## Y2CuNi in P4/mmm
r²SCAN+rVV10 results
remark: doubtful
mean magnitude of the group velocity on the Fermi surface: 5.519 10⁵ m/s

## monoclinic CdSn2I6 in C2/m
rVV10 results
K_0: 18 GPa

## CaReBr5Cl in P1
r²SCAN results
remark: not the ground state; doubtful: it includes the strain energy of another functional's geometry
formation energy per atom: -1.33 eV per atom

## tetragonal Ac2SeSBr2 in P-4m2, +0.5% equibiaxial strain in (001)
HLE17 results
calculated min. direct gap: 4.003 eV